Within ωB97M-V//ωB97X-D3(BJ), gaseous YH(NH2) (name: amidohydridoyttrium) (remark: not checked against measurements) is found to have an adiabatic ionisation energy of 5.70 eV.